DFT results

With GGA-PBEsol, we obtain for a (10-10) film of YRhZn (about 12 Å thick (on the ordered crystal's own axes), with Ir for the outermost Rh) a mean nearest-neighbor separation of 2.660 angstrom, a z_max − z_min of the atomic positions of 10.81 angstrom and a minimum distance d_min from a substitution site to any atom in the rest of the slab of 2.619 angstrom.